Calculated properties

crystal & system & method & energy of mixing from BiSb3Se2Te4 and GaSb3Se2Te4 as such sheets [meV/atom] \\
\hline
BiGaSb$_{6}$Se$_{4}$Te$_{8}$ & 2D slab & DFT (PBEsol) & 3.339 \\